Simulation summary

| compound | space group | method | atomic volume [Å3/atom] |
|---|---|---|---|
| ScZn₂ intermetallic | P-62m, no. 189 | r2SCAN | 17.0 |